## I2 S2 Ti1, two-dimensional (2D) nanosheet
DFT-PBEsol results
electron affinity: 5.01 eV

## Mg-Y-Pd compound Mg2YPd3 (space group P4/mmm), substitutional calcium on the yttrium site (Ca_{Y}), 1 in 4
DFT-PBEsol results
N(E) within ~0.4 eV of E_F: 0.406 states/eV per atom